With PBEsol+D3(BJ), we obtain for NaSb (space group P63/mmc) (starting prototype: wurtzite) (remark: doubtful: it includes the strain energy of another functional's geometry) a formation energy of 0.46 eV per atom. When NaSb (monoclinic, P21/c) is measured, the formation enthalpy is -15.8 kcal/mol (298 K).
With MACE-MPA-0 (machine-learned potential), we obtain for NbRhCoAg (space group Pmmm) a formation energy of 0.03 eV per atom.